Computed values

Q: What does PET-OMAD-S (machine-learned potential) give for Nb5MoC3N3 (space group P3m1, No. 156)?
A: The bulk modulus B is 302 GPa.

Task: estimate the EAM (force field) result for Al3W2Mo (space group P2/m).
Answer: bulk modulus B 107 GPa

Q: What does MACE-MPA-0+D3(BJ) (machine-learned potential) give for Ba2MgTeO6 (space group Fm-3m, No. 225)?
A: The bulk modulus B is 114 GPa.

Q: What does SevenNet-0 (machine-learned potential) give for Cu2InScSe3S (space group P1, No. 1)?
A: The bulk modulus B is 52 GPa.

Q: What does PBEsol give for BaZn3Si (space group I4mm, No. 107)?
A: The bulk modulus B is 62 GPa.

Task: estimate the PET-MAD-S 1.6 (machine-learned potential) result for FrLuO2 (space group P63/mmc).
Answer: bulk modulus B 101 GPa

Q: What does PET-MAD-S 1.6 (machine-learned potential) give for CaLaLiS3 (space group C2/m, No. 12)?
A: The bulk modulus B is 43 GPa.

Q: What does PET-MAD-S 1.6 (machine-learned potential) give for Rh4PtAl5 (space group P4/mmm, No. 123)?
A: The bulk modulus B is 173 GPa.

Q: What does PET-OMat-S (machine-learned potential) give for Sc4PAsBiSb (space group P2/m, No. 10)?
A: The bulk modulus B is 73 GPa.

Task: estimate the GFN1-xTB (tight binding) result for CGe2Si2 (space group Imm2, No. 44).
Answer: bulk modulus B 105 GPa

Q: What does SevenNet-l3i5 (machine-learned potential) give for Ti4SiC2Sb (space group P-6m2, No. 187)?
A: The bulk modulus B is 143 GPa.

Task: estimate the PET-OMat-S+D3(BJ) (machine-learned potential) result for HfTi2SiC4 (space group P3m1, No. 156).
Answer: bulk modulus B 162 GPa

Task: estimate the PBEsol result for TiRhCu2 (space group I4/mmm, No. 139).
Answer: bulk modulus B 194 GPa

Q: What does LDA give for NbW3 (space group Immm, No. 71)?
A: The bulk modulus B is 298 GPa.

Task: estimate the PBEsol result for AgTaW2Mo4 (space group P4/mmm).
Answer: bulk modulus B 258 GPa

Task: estimate the PBEsol result for ScLiSe2 (space group P-3m1, No. 164).
Answer: bulk modulus B 49 GPa

Q: What does PBEsol give for Co6Zn3Sn2Pb (space group Immm, No. 71)?
A: The bulk modulus B is 168 GPa.

Task: estimate the MACE-MPA-0 (machine-learned potential) result for AgAuSnO2 (space group C2/c, No. 15).
Answer: bulk modulus B 35 GPa

Q: What does HSE06 give for In2SiO (space group I-42d, No. 122)?
A: The bulk modulus B is 75 GPa.

Task: estimate the PBEsol result for LaScSe2 (space group R3m, No. 160).
Answer: bulk modulus B 80 GPa

Task: estimate the MACE-MPA-0+D3(BJ) (machine-learned potential) result for RbCdIrBr5Cl (space group P1, No. 1).
Answer: bulk modulus B 14 GPa

Task: estimate the HSE06 result for ScPtCoIn (space group F-43m).
Answer: bulk modulus B 128 GPa

Task: estimate the PET-MAD-S 1.6 (machine-learned potential) result for Hg3Zn2Se5 (space group R3m, No. 160).
Answer: bulk modulus B 51 GPa

Q: What does PBEsol give for Fe3PbGe2 (space group P-6m2)?
A: The bulk modulus B is 136 GPa.

Q: What does PBEsol give for gamma-CuBr (space group F-43m) (at 1.5 GPa)?
A: The bulk modulus B is 63 GPa.
Experiment gives CuBr (F-43m) at ambient pressure a bulk modulus of 38.7 GPa.

Task: estimate the PET-OMAD-S (machine-learned potential) result for Sc6Sn2SiTe3 (space group C2/m, No. 12).
Answer: bulk modulus B 66 GPa

Task: estimate the vdW-DF-cx result for Li2MgGa (space group Fm-3m, No. 225).
Answer: bulk modulus B 30 GPa

Q: What does PBEsol give for RbAlGeBr6 (space group P312)?
A: The bulk modulus B is 14 GPa.

Task: estimate the PBEsol result for TiRh2Al3 (space group P4/mmm, No. 123).
Answer: bulk modulus B 166 GPa

Task: estimate the PBEsol result for PtNiSi (space group P42/mmc, No. 131).
Answer: bulk modulus B 207 GPa

Q: What does r2SCAN give for SrSc2HfO6 (space group P-3m1, No. 164)?
A: The bulk modulus B is 154 GPa.

Q: What does PET-OMAD-S (machine-learned potential) give for Hf3W2 (space group R-3m, No. 166)?
A: The bulk modulus B is 140 GPa.